First-principles data

According to optB88-vdW//rev-vdW-DF2, the reaction HCN* → CH* + N* on Si-terminated tetragonal MoSi2(112) precovered with 16.9 Si per nm² (1.24 nm² cell) (remark: not checked against measurements; the surface itself rearranges; the layer rearranges into a lower form than its reference; the layer has a lower arrangement that the search missed) has a reaction energy (each species adsorbed separately) of -0.43 eV.

According to rev-vdW-DF2//r2SCAN+rVV10, the reaction MoF6 → MoF6* (between the inhibitors) at a full inhibitor layer of acetylacetone (enol) (bound by Hacac → C5H7O2* + ½ H2; 2.7 per nm²) on pristine W(110) (1.48 nm² cell) (remark: not checked against measurements; the inhibitors move aside, over an unknown barrier) has a reaction energy (from the separated reactants to the adsorbed products) of -1.12 eV.